With ωB97X-D3(BJ), we obtain for gaseous Si5H12⁻ (doublet, anion of: neopentasilane) a ZPE of 2.674 eV.